[PBE] Hf4CN3 [Cmmm]: energy of formation = -1.61 eV/atom